DFT results

| Compound | Space group | System | Theory | Remark | Result |
|---|---|---|---|---|---|
| Ta₃Nb₄Co₆ | R3̄m | (101̄1) surface plane, film 8.4 angstroms in thickness | HISS | - | density of electronic states g(E) within roughly 0.2 eV on either side of the Fermi level 0.702 states/eV per atom |
| YZn₆Ga₂ | P4/mmm | point defect Ti_{Y}, substituted fraction x = 1/4 | PBEsol | - | substitution energy 2.03 eV |
| Mg₆AuGa | I4/mmm | - | PET-MAD-S 1.6 (machine-learned potential) | - | bulk modulus 43 GPa |
| Sr2Ag2ZrS5 | C2/m | (010) surface, 7.7 Å film | optB88-vdW | - | theoretical VBM–CBM gap 1.83 eV |
| InTeS₂ | R3̄m | (112̄0) surface plane, film 3.8 angstroms in thickness | HSEsol | doubtful: it includes the strain energy of another functional's geometry | surface formation energy 0.22 J/m2 |
| FeNiB | Pnma | - | HSE06 | - | density of electronic states g(E) within roughly 0.4 eV on either side of the Fermi level 0.171 states/eV per atom; degree of spin polarisation around EF -17.36 %; largest local magnetic moment (spin contribution) 3.107 μ_B |
| Hf₂S | P6₃/mmc | point defect Mg_{Hf}, substituted fraction x = 1/16 | HSE06 | - | substitution energy 0.64 eV |
| ordered AlP₀.₄Sb₀.₆ | Imm2 | point defect Hᵢ⁰, vs. pure elements, 30 atoms/cell | r²SCAN+D4 | doubtful: it includes the strain energy of another functional's geometry | energy of formation 1.38 eV |
| K₂CaSn₂S₄ | C2/m | (100) surface plane, film 13.0 angstroms in thickness | TM | - | valence band maximum below the vacuum level 4.11 eV |
| Ca2RhIn8 | P4/mmm | - | r2SCAN | - | density of electronic states g(E) within roughly 0.4 eV on either side of the Fermi level 0.390 states/eV per atom |
| LaAlPbGe | P3m1 | - | HSE06 | - | ΔEf -0.39 eV per atom |
| ZrGeO₄ | I4₁/a | point defect Ni_{Zr}, substituted fraction x = 1/4 | HSE06 | - | substitution energy 12.11 eV |
| La₃RhIn₃Sn₂ | P6̄2m | - | rev-vdW-DF2 | doubtful: it includes the strain energy of another functional's geometry | ΔEf -0.69 eV per atom |
| pyrite-type GeN₂ | - | point defect C_{N}, substituted fraction x = 1/16 | HSE06 | - | theoretical largest Eg near the Fermi energy 3.144 eV; theoretical E_gap (HOMO-LUMO) 0.000 eV |
| ZnV2O4 | I41/amd | K substituting for V, 1 in 8 | PBEsol | not the ground state | density of electronic states g(E) within roughly 0.4 eV on either side of the Fermi level 0.567 states/eV per atom; degree of spin polarisation around EF 78.71 %; net μ_spin per cell 11.9 μ_B; largest local magnetic moment (spin contribution) 1.439 μ_B |
| Li₂TaO₃ | C2/m | point defect V_{Li}⁰ (site 3 of 3), 36-atom host supercell | r2SCAN | - | net μ_spin per cell 1 μ_B; largest local magnetic moment (spin contribution) 0.171 μ_B |
| ordered PtS₀.₈Se₁.₂ | P3m1 | - | rVV10 | - | ΔEf -0.39 eV per atom |
| TaNbGe | Pnma | (001) surface plane, film 4.2 angstroms in thickness | HSE06 | doubtful: it includes the strain energy of another functional's geometry | surface formation energy 2.39 J/m2 |
| MgTi₄InN₂ | P6̄m2 | - | SevenNet-0 (machine-learned potential) | - | elastic stiffness constant C44 39.21 GPa; ν_VRH 0.307; polycrystalline longitudinal sound velocity 5.696 km s⁻¹; polycrystalline transverse sound velocity 3.004 km s⁻¹; Debye temperature from elastic wave velocities 407.9 K |
| Ta₄WTe₁₀ | Cm | point defect V_{Ta}⁰ (site 4 of 4), 45-atom host supercell | rVV10 | - | density of electronic states g(E) within roughly 0.4 eV on either side of the Fermi level 0.659 states/eV per atom |
| MgCd₂S₂Te | P3m1 | (112̄0) surface plane, film 8.5 angstroms in thickness | PBEsol | - | surface formation energy 0.32 J/m2 |
| Sr₃Mg₂Cu₂As₄ | P3̄m1 | - | PBEsol | - | theoretical largest Eg near the Fermi energy 0.299 eV; theoretical E_gap (HOMO-LUMO) 0.299 eV |
| BaSr3Po4 | Pm-3m | - | PBEsol | - | electron band mass 0.33 m0 |
| Mg₂MnBr₆ | P3̄1m | - | rVV10 | doubtful | electron band mass 3.02 m0 |
| RuFeP₄ | P2/m | - | r2SCAN | - | V/N 13.6 Å^3/atom |
| Mn₂Cr₃FeO₈ | R3̄m | - | MS0 | - | theoretical largest Eg near the Fermi energy 0.760 eV; theoretical E_gap (HOMO-LUMO) 0.760 eV |
| Sc₄GeAsTe₂ | P2/m | point defect Al_{As}, substituted fraction x = 1/4 | r2SCAN | - | lattice parameter a 6.943 angstrom; lattice parameter b 4.013 angstrom; c lattice constant 7.084 angstrom; ⟨dNN⟩ (dopant site, 6-fold coordination) 2.780 angstrom; volumetric strain based on volume per atom 0.802 % |
| Mo2RhNi | I4/mmm | (100) surface, 7.5 Å film | PBEsol | - | density of electronic states g(E) within roughly 0.2 eV on either side of the Fermi level 0.966 states/eV per atom |
| BiF3 | Cmcm | (100) surface, 9.5 Å film | HISS+SOC | - | theoretical smallest valence-to-conduction band gap at the same k-point 5.922 eV |
| RaIn₂P₂ | P6₃/mmc | point defect Cd_{In}, substituted fraction x = 1/12 | CAM-B3LYP | - | theoretical largest Eg near the Fermi energy 0.809 eV; theoretical E_gap (HOMO-LUMO) 0.000 eV |
| Ni₂CuTe₆ | C2/m | - | r²SCAN+D3(BJ) | - | ΔEf -0.16 eV per atom |
| Ca₂Mg₃Ir | P6₃/mmc | point defect Na_{Ca}, substituted fraction x = 1/12 | r2SCAN | - | lattice parameter a 5.946 angstrom; c lattice constant 9.101 angstrom; ⟨dNN⟩ (dopant site, 16-fold coordination) 3.488 angstrom; volumetric strain based on volume per atom -0.180 % |